crystal & system & theory & remark & result \\
\hline
Mg on Ga's site near the interface of amorphous SiO2 on amorphous InGaZnO4 (model 2) & 3.9 Å into the amorphous InGaZnO4 from interface 1 & DFT-r2SCAN & one site in one model; the same calculation in HSE06 missed its lab check & trap energy ET − EV for the +1/-1 transition, with respect to the a-InGaZnO4 valence band 0.48 eV \\
V_O + N near the interface of a-Al2O3 on a-InGaZnO4 & 2.0 Å deep in a-Al2O3, measured from interface 1 & DFT-r2SCAN & one site in one model; a metastable level in HSE06; the glass itself may hold the carrier; includes a wider rearrangement of the stack; the same calculation in HSE06 missed its lab check & trap energy ET − EV for the +2/+1 transition, with respect to the a-InGaZnO4 valence band 1.26 eV; trap energy ET − EV for the +1/0 transition, with respect to the a-InGaZnO4 valence band 0.78 eV; trap energy ET − EV for the 0/-1 transition, with respect to the a-InGaZnO4 valence band 0.55 eV \\
V_O defect in the interface region of a-HfO2 on a-InGaZnO4 & at a depth of 1.8 Å in amorphous HfO2 from interface 2, 3-fold coordinated by Hf & TASK & one site in one model; one charge is only metastable; the defect moves or rebonds away from this site; the carrier is trapped on other atoms nearby; not converged with the cell's size; a lower structure may be missing; the same calculation in HSE06 missed its lab check & trap energy ET − EV for the +2/0 transition, with respect to the a-InGaZnO4 valence band 3.59 eV \\